Calculated properties

HgP16Sr16Zn7 [P1] by HSEsol → total magnetic moment per atom 0.00 Bohr magnetons per atom
CoIr7 [Fm-3m] by r2SCAN → bulk elastic modulus 349 GPa
AsP3Si2Zn2 [C2] by r2SCAN → static dielectric constant for point-charge screening 11.6
NaSnSbTe3 [Imm2] by r²SCAN+rVV10 → density ρ 5.79 g/cc, energy above the convex hull of competing phases 1 meV per atom, atomization energy per atom 2.93 eV/atom, DOS at E_F 0.06 per eV per atom
Ge2Mg5Sr [Immm], (010) surface by r2SCAN → vacuum work function 3.00 eV
GeO32Sn15 [Fmmm] by r²SCANh → ΔH_f -1.85 eV/atom
BiO5PbV [C2/m] by r2SCAN → density ρ 7.45 g/cc, energy above the convex hull of competing phases 9 meV per atom, atomization energy per atom 4.91 eV/atom
Cd2O8Ti3 [C2/m] by r2SCAN → mean atomic volume 12.0 Å³/atom
Ge2InSb [I-42d] by PBEsol → total magnetic moment per atom 0.00 Bohr magnetons per atom
AlHf4In5 [P4/m] by r²SCAN+rVV10 → total magnetic moment per atom 0.00 Bohr magnetons per atom
cesium tetrafluoromanganate(II) [I4/mmm], neutral vacant manganese site (VMn), Mn-rich by r²SCAN+U → formation energy 4.55 eV
GeSe3Tl2 [P-1], (-111) surface by r²SCAN+rVV10 → surface formation energy 0.25 J/m²